DFT results

Crystal; Space group; Method; Result
CaNiF4; C2/c; r2SCAN+U; maximum spin moment within an atomic sphere 1.74 Bohr magnetons
Sc₂YZr₂; P4/mbm; DFT-r2SCAN; "maximum spin moment within an atomic sphere 0.27 Bohr magnetons; avg. spin splitting (VBM − 1 eV to VBM) 0.036 eV; splitting between spin-up and spin-down bands averaged over the bottom 1 eV of empty states 0.039 eV; maximal spin polarization P of the charge current 9 %; ΔE (lowest non-altermagnetic order minus lowest altermagnetic order) 4.9 meV per magnetic atom"
Br₃Ce₂N; I4₁/a; r2SCAN+U; "maximum spin moment within an atomic sphere 0.94 Bohr magnetons; ΔE (lowest non-altermagnetic order minus lowest altermagnetic order) 0.0 meV per magnetic atom"
Ga₆Sc₅Ti; C2/m; DFT-r2SCAN; maximum spin moment within an atomic sphere 1.02 Bohr magnetons
Cs₂F₆Tc; P3̄m1; DFT-r2SCAN; maximum spin moment within an atomic sphere 1.73 Bohr magnetons
Ba₂MnS₅Zr; Cmc2₁; r2SCAN+rVV10; "maximum spin moment within an atomic sphere 4.01 Bohr magnetons; ΔE (lowest non-altermagnetic order minus lowest altermagnetic order) -49 meV per magnetic atom"
CrRh₆V; P6̄m2; DFT-r2SCAN; maximum spin moment within an atomic sphere 2.49 Bohr magnetons
CMn₂Zn; R3m; DFT-r2SCAN; maximum spin moment within an atomic sphere 2.55 Bohr magnetons
CuGd₂RbSe₄; Cmcm; r2SCAN+rVV10; "maximum spin moment within an atomic sphere 6.98 Bohr magnetons; ΔE (lowest non-altermagnetic order minus lowest altermagnetic order) -3.5 meV per magnetic atom"
Ba₂FeO₄; P2₁/c; r2SCAN+U; "maximum spin moment within an atomic sphere 3.01 Bohr magnetons; ΔE (lowest non-altermagnetic order minus lowest altermagnetic order) -8.9 meV per magnetic atom"
Hf2RhAg3; P4mm; DFT-r2SCAN; maximum spin moment within an atomic sphere 0.19 Bohr magnetons
GdRhZn; Pnma; DFT-r2SCAN; "maximum spin moment within an atomic sphere 7.06 Bohr magnetons; ΔE (lowest non-altermagnetic order minus lowest altermagnetic order) -6.0 meV per magnetic atom"
Co₂Ga₂Sn; P3̄m1; DFT-r2SCAN; maximum spin moment within an atomic sphere 0.64 Bohr magnetons
Bi₂GeNiO₆; R3; r2SCAN+U; maximum spin moment within an atomic sphere 1.69 Bohr magnetons
La₂N₃Ru; Immm; DFT-r2SCAN; maximum spin moment within an atomic sphere 0.99 Bohr magnetons
MoO₄Sr₂; Immm; r2SCAN+U; maximum spin moment within an atomic sphere 1.01 Bohr magnetons
Ca₂MoO₆Zr; P1̄; r2SCAN+U; maximum spin moment within an atomic sphere 1.08 Bohr magnetons
FeGa₂S₄; P3̄m1; r2SCAN+rVV10; maximum spin moment within an atomic sphere 3.43 Bohr magnetons
Au₈Ga₂Mn; C2/m; DFT-r2SCAN; maximum spin moment within an atomic sphere 4.32 Bohr magnetons
MnO₆TeZn₂; C2/c; r2SCAN+U; maximum spin moment within an atomic sphere 4.20 Bohr magnetons
HfO₆ScW; P4₂nm; r2SCAN+U; "maximum spin moment within an atomic sphere 0.45 Bohr magnetons; ΔE (lowest non-altermagnetic order minus lowest altermagnetic order) -2.9 meV per magnetic atom"
B₂Cr₅Ge; I4/mcm; DFT-r2SCAN; "maximum spin moment within an atomic sphere 1.88 Bohr magnetons; ΔE (lowest non-altermagnetic order minus lowest altermagnetic order) -74 meV per magnetic atom"
NaSr2PuTe4; P2/m; r2SCAN+rVV10; maximum spin moment within an atomic sphere 4.98 Bohr magnetons
CaMoO₅Si; C2/c; r2SCAN+U; "maximum spin moment within an atomic sphere 1.08 Bohr magnetons; ΔE (lowest non-altermagnetic order minus lowest altermagnetic order) -61 meV per magnetic atom"